Simulation summary

According to HSE06, Ni4Ru4WMo in Amm2 has a formation enthalpy of 0.29 eV/atom.
According to MACE-MPA-0 (machine-learned potential), Ti4Zr2HfSc in Amm2 has a transverse elastic wave velocity in the polycrystal of 2.476 km s⁻¹ and a Debye temperature ΘD from the average sound velocity of 304.8 K.
At the PBEsol level, Ba substituting for Gd in Gd2Ti2O7 in Fd-3m (1 in 8) shows a total magnetization of the cell of 48 Bohr magnetons and a highest spin magnetic moment among all atomic sites of 6.820 Bohr magnetons.
According to PBEsol, SnMg3Se4 in I-42m has a volume per atom of 28.7 Å³/atom.